DFT results

* gas-phase dissociative electron attachment e⁻ + SiMe3(NHMe) → SiMe3 + NHMe⁻: PBE0-D3(BJ)//ωB97X-D3(BJ) (remark: not checked against measurements) thermochemical threshold E$_{th}$(0 K) 3.85 eV
* gas-phase negative ion formation via e⁻ + CoF$_4$ → CoF$_3$ + F⁻: CCSD(T)//ωB97X-D3(BJ) (remark: not checked against measurements; some of this molecule's thresholds have a large triples correction) thermochemical threshold E$_{th}$(0 K) -1.63 eV
* gas-phase ion-pair formation e⁻ + Ru(PhEt)(cod) → Ru(cod)⁻ + PhEt⁺ + e⁻, PhEt: ethylbenzene, cod: 1,5-cyclooctadiene: B2GP-PLYP-D3(BJ)//ωB97X-D3(BJ) (remark: not checked against measurements) thermochemical threshold E$_{th}$(0 K) 11.53 eV
* the gas-phase ion-pair formation e⁻ + BCl2(OSiMe3) → BCl2⁺ + OSiMe3⁻ + e⁻: PBE0-D3(BJ)//ωB97X-D3(BJ) (remark: not checked against measurements) thermochemical threshold E$_{th}$(0 K) 11.01 eV
* the gas-phase dissociative ionization e⁻ + BCl3(SMe2) → BCl3⁺ + Me2S + 2 e⁻: r²SCAN-D4//ωB97X-D3(BJ) (remark: not checked against measurements) thermochemical threshold E$_{th}$(0 K) 11.81 eV
* gas-phase ion-pair dissociation e⁻ + TaO(NH$_2$)$_2$ → Ta(NH$_2$)$_2$⁺ + O⁻ + e⁻: PBE0-D3(BJ)//ωB97X-D3(BJ) (remark: not checked against measurements; a ground state's spin is unsure) thermochemical threshold E$_{th}$(0 K) 13.06 eV
* electron-impact cracking of GaH$_2$Cl gas to GaHCl⁺ + H + 2e⁻: B2GP-PLYP-D3(BJ)//ωB97X-D3(BJ) (remark: not checked against measurements) thermochemical threshold E$_{th}$(0 K) 10.74 eV
* gas-phase negative ion formation via e⁻ + CHFClI → CHFI + Cl⁻: CCSD(T)//ωB97X-D3(BJ) (remark: not checked against measurements) thermochemical threshold E$_{th}$(0 K) -0.14 eV
* gas-phase dissociative electron attachment e⁻ + Al(NEt2) → Al⁻ + NEt2: PBE0-D3(BJ)//ωB97X-D3(BJ) (remark: not checked against measurements) thermochemical threshold E$_{th}$(0 K) 3.05 eV
* gas-phase negative ion formation via e⁻ + SbF$_5$ → SbF$_4$ + F⁻: B2GP-PLYP-D3(BJ)//ωB97X-D3(BJ) (remark: not checked against measurements) thermochemical threshold E$_{th}$(0 K) 0.86 eV
* gas-phase electron-impact dissociative ionization e + Pt(CO)$_3$(NH$_3$) → Pt(CO)$_2$(NH$_3$)⁺ + CO + 2e: B2GP-PLYP-D3(BJ)//ωB97X-D3(BJ) (remark: not checked against measurements) thermochemical threshold E$_{th}$(0 K) 8.36 eV
* gas-phase ion-pair formation e⁻ + SiH3(iPr) → SiH2(iPr)⁺ + H⁻ + e⁻: CCSD(T)//ωB97X-D3(BJ) (remark: not checked against measurements) thermochemical threshold E$_{th}$(0 K) 10.19 eV
* gas-phase ion-pair formation e⁻ + AlMe2(NCO) → AlMe2⁺ + NCO⁻ + e⁻: PBE0-D3(BJ)//ωB97X-D3(BJ) (remark: not checked against measurements) thermochemical threshold E$_{th}$(0 K) 8.11 eV
* gas-phase dissociative electron attachment e⁻ + SnMe3(NHtBu) → SnMe3 + NHtBu⁻: B2GP-PLYP-D3(BJ)//ωB97X-D3(BJ) (remark: not checked against measurements) thermochemical threshold E$_{th}$(0 K) 2.36 eV
* gas-phase dissociative ionization e⁻ + CuF(vtms) → Cu(vtms) + F⁺ + 2 e⁻, vtms: vinyltrimethylsilane: B2GP-PLYP-D3(BJ)//ωB97X-D3(BJ) (remark: not checked against measurements) thermochemical threshold E$_{th}$(0 K) 23.23 eV
* the gas-phase dissociative electron attachment e⁻ + Zn(O2CH)2 → Zn(O2CH)⁻ (rearranged) + O2CH: r²SCAN-D4//ωB97X-D3(BJ) (remark: not checked against measurements) thermochemical threshold E$_{th}$(0 K) 2.34 eV
* the gas-phase dissociative electron attachment e⁻ + Ga(MeCp)Me2 → GaMe2⁻ + MeCp: B2GP-PLYP-D3(BJ)//ωB97X-D3(BJ) (remark: not checked against measurements) thermochemical threshold E$_{th}$(0 K) 2.07 eV
* electron-impact cracking of SnOF$_2$ gas to SnOF⁺ + F + 2e⁻: CCSD(T)//ωB97X-D3(BJ) (remark: not checked against measurements; a ground state's spin is unsure) thermochemical threshold E$_{th}$(0 K) 13.80 eV
* gas-phase DEA pathway of AlH(OSiH$_3$) with AlH⁻ as the ionic fragment and SiH$_3$O as the neutral fragment: PBE0-D3(BJ)//ωB97X-D3(BJ) (remark: not checked against measurements) thermochemical threshold E$_{th}$(0 K) 3.95 eV
* gas-phase dissociative electron attachment e⁻ + HfCp2H → HfCpH + Cp⁻: r²SCAN-D4//ωB97X-D3(BJ) (remark: not checked against measurements; a ground state's spin is unsure; a structure keeps a stray imaginary mode) thermochemical threshold E$_{th}$(0 K) 3.14 eV
* gas-phase ion-pair dissociation e⁻ + TaCl$_5$(AsH$_3$) → TaCl$_4$(AsH$_3$)⁺ + Cl⁻ + e⁻: ωB97M-V//ωB97X-D3(BJ) (remark: not checked against measurements) thermochemical threshold E$_{th}$(0 K) 6.92 eV
* the gas-phase dissociative ionization e⁻ + GeH3(NiPr2) → GeH2(NiPr2)⁺ + H + 2 e⁻: ωB97M-V//ωB97X-D3(BJ) (remark: not checked against measurements) thermochemical threshold E$_{th}$(0 K) 9.49 eV
* gas-phase dissociative electron attachment e⁻ + TeCl(NEtMe) → Te(NEtMe) + Cl⁻: B2GP-PLYP-D3(BJ)//ωB97X-D3(BJ) (remark: not checked against measurements) thermochemical threshold E$_{th}$(0 K) -0.84 eV
* the gas-phase dissociative electron attachment e⁻ + BCl2Br → BClBr⁻ + Cl: PBE0-D3(BJ)//ωB97X-D3(BJ) (remark: not checked against measurements) thermochemical threshold E$_{th}$(0 K) 3.67 eV
* gas-phase dissociative electron attachment e⁻ + Sn(vinyl) → Sn⁻ + C2H3: CCSD(T)//ωB97X-D3(BJ) (remark: not checked against measurements) thermochemical threshold E$_{th}$(0 K) 1.39 eV
* electron-impact cracking of SiCl(NH$_3$) gas to Si(NH$_3$)⁺ + Cl + 2e⁻: PBE0-D3(BJ)//ωB97X-D3(BJ) (remark: not checked against measurements) thermochemical threshold E$_{th}$(0 K) 10.81 eV
* dissociative electron ionisation of isolated Al(GeH3)Cl2 (products: AlCl2, GeH3⁺, 2 e⁻): CCSD(T)//ωB97X-D3(BJ) (remark: not checked against measurements) thermochemical threshold E$_{th}$(0 K) 10.96 eV
* the gas-phase dissociative ionization e⁻ + RuCl3 → RuCl2⁺ + Cl + 2 e⁻: r²SCAN-D4//ωB97X-D3(BJ) (remark: not checked against measurements) thermochemical threshold E$_{th}$(0 K) 12.22 eV
* gas-phase dissociative ionization e⁻ + GaCl2(OSiMe3) → GaCl2⁺ + OSiMe3 + 2 e⁻: ωB97M-V//ωB97X-D3(BJ) (remark: not checked against measurements) thermochemical threshold E$_{th}$(0 K) 12.53 eV
* gas-phase dissociative electron attachment e⁻ + Ru(allyl) → Ru⁻ + allyl: B2GP-PLYP-D3(BJ)//ωB97X-D3(BJ) (remark: not checked against measurements; an atom's spin-orbit lowering may be too small) thermochemical threshold E$_{th}$(0 K) 2.01 eV
* gas-phase negative ion formation via e⁻ + SiF$_2$BrI → SiF$_2$Br + I⁻: r²SCAN-D4//ωB97X-D3(BJ) (remark: not checked against measurements) thermochemical threshold E$_{th}$(0 K) 0.14 eV
* gas-phase dissociative electron attachment e⁻ + MnMe(CO) → MnMe⁻ + CO: ωB97M-V//ωB97X-D3(BJ) (remark: not checked against measurements; a structure keeps a stray imaginary mode) thermochemical threshold E$_{th}$(0 K) -0.25 eV